* Ti₂WSi₂(201) surface in P4/mbm: DFT-PBEsol electron work function 4.61 eV
* MnFeSi₂ in P2₁: DFT-r2SCAN largest site-resolved magnetic moment 1.99 Bohr magnetons, magnetization 0.81 T, abs(P(EF)) 68 %
* BaGa₂I₆(101) surface in P4₂/m: r²SCAN+rVV10 ionization potential (IP) 6.43 eV
* Rh₁₆W₇TeO₄₈(010) surface in Fmmm: DFT-r2SCAN surface formation energy 1.26 J/m2
* LiScO2 in I41/amd: r²SCAN+rVV10 volumetric mass density 3.47 g/cm³, atomization energy per atom 6.18 eV atom⁻¹
* HoTiGe(001) surface in P4/nmm: DFT-r2SCAN electron work function 2.79 eV
* Na₄AlTiSi₂O₈(PO₄) in Cc: DFT-r2SCAN V/N 11.3 Å³ per atom
* Nd₃Cu₄Ge₄ in Immm: DFT-PBEsol formation enthalpy -0.64 eV atom⁻¹